Calculated properties

crystal; symmetry; case; functional; remark; specific surface energy [J/m2]
GaTaN2 (01-15); R3m; -; r2SCAN; may be polar; 1.13
Sr2Ag5Zn5 (0 0 1); Pmmm; -; r2SCAN; -; 0.75
MgRu3 (0001); P-3m1; -; r2SCAN; -; 0.85
B1 ThC (1 0 0); -; -; r2SCAN+rVV10; -; 1.11
Ba2NiGe2; Cmmm; (130) surface, no spin; r2SCAN; -; 0.60
CdScO2 (0001); R-3m; -; r2SCAN; -; 0.47
Nb7Mo4ReO32; P1; (010) surface; r2SCAN; -; 0.50
Rb4NaVWO4F8; P21/m; (001) surface; r2SCAN+rVV10; -; 0.30
Zn2InCl5 (1 1 1); Fd-3m; -; r2SCAN+rVV10; -; 0.18
CsRbC2O4; P21/c; (001) surface; r2SCAN+rVV10; -; 0.30
MoC; Immm; (110) surface; PBEsol; -; 2.93
CsYCdSe3 (1 1 0); Cmcm; -; r2SCAN+rVV10; -; 0.54
AcWN3 (11-20); R3m; -; r2SCAN; may be polar; 2.43
Ni3GaGeSi4 (10-13); P3m1; non-spin-polarized; r2SCAN; -; 1.24
Mo2Tc2C3 (10-13); P-6m2; -; r2SCAN; -; 3.39
beta-AgI (11-20); -; -; r2SCAN; perhaps lowered by a distortion; 0.19
Nb15Mn16Be (1 1 1); Fm-3m; non-spin-polarized; r2SCAN; -; 3.19
KAlSi3CS6 (20-25); R3m; -; r2SCAN+rVV10; may be polar; 0.80
Mn4FeCo3 (0 1 0); Immm; -; r2SCAN; -; 2.31
2H delafossite CuCoO2 (21-30); -; non-spin-polarized; r2SCAN+U; -; 1.75
Ti3AlGeSi4 (1 1 8); I4_1/amd; -; r2SCAN; -; 1.74
Ta9C2N7 (01-15); R-3m; -; r2SCAN; -; 2.78
zinc-blende CdTe; F-43m; (331) surface; r2SCAN+rVV10; may be polar; 0.49
Sc4P3 (3 3 2); I-43d; -; r2SCAN; -; 1.41